DFT results

| Formula | Symmetry | System | Functional | Remark | Result |
|---|---|---|---|---|---|
| platinum digermanide | Pnnm | +2% biaxial strain parallel to (001) | rSCAN | - | density of states within about 0.2 eV of the Fermi energy 0.358 states/eV per atom |
| Cd | P6/mmm | - | r²SCAN | - | density of states within about 0.2 eV of the Fermi energy 0.371 states/eV per atom |
| cobalt aluminide | Pmm2 | - | GGA-PBE | - | density of states within about 0.2 eV of the Fermi energy 0.739 states/eV per atom; spin polarization P close to the Fermi level -40.71 %; maximum site-projected spin moment 1.263 μB |
| TaN | P63/mmc | - | GGA-PBEsol | - | density of states within about 0.2 eV of the Fermi energy 0.233 states/eV per atom |
| copper gallium sulfide | P3m1 | -4.5% biaxial strain parallel to (0001) | SCAN | doubtful | density of states within about 0.2 eV of the Fermi energy 0.054 states/eV per atom |
| Ti4ZrN5 | R-3m | - | GGA-PBE | - | density of states within about 0.2 eV of the Fermi energy 0.404 states/eV per atom |
| zinc-blende manganese mononitride | - | -2% biaxial strain parallel to (110) | GGA-PBE | doubtful | density of states within about 0.2 eV of the Fermi energy 0.525 states/eV per atom |
| Ti₃IrSi₄ | Pm | - | GGA-PBE | - | density of states within about 0.2 eV of the Fermi energy 0.548 states/eV per atom |